First-principles data

We ran PBEsol on Al_Cd in Zn2CdSe3 (I-4m2) (1 out of 5) and found that its substitution energy E_sub is 0.5 eV.

When Ag_Co in D019 Co3Mo (1 out of 18) is calculated with PET-OMat-S (machine-learned potential), the substitution energy E_sub is 2.1 eV.

When Bi_Sb in Co3La3Sb (P6_3/m) (1 out of 4) is calculated with PBEsol, the substitution energy E_sub is 0.3 eV.

When Al_C in CSiO4 (P2_1) (1 out of 4) is calculated with PBEsol (remark: doubtful: two programs disagree under PBEsol), the substitution energy E_sub is -4.2 eV.

We ran PBEsol on Ta_Y (site 2 of 2) in hexagonal InYO3 (P6_3cm) (1 out of 6) and found that its substitution energy E_sub is 3.3 eV.

When I_Te in PbCs2Te2 (C2/c) (1 out of 12) is calculated with r2SCAN+rVV10, the substitution energy E_sub is -0.5 eV.

We ran r2SCAN on N substituting for Te in rock-salt GaTe (Fm-3m) (1 in 16) and found that its substitution energy E_sub is 1.6 eV.

We ran PBEsol on Mn_Ni (site 2 of 4) in Ni7Sc3P4 (C2/m) (1 out of 14) and found that its substitution energy E_sub is 0.5 eV.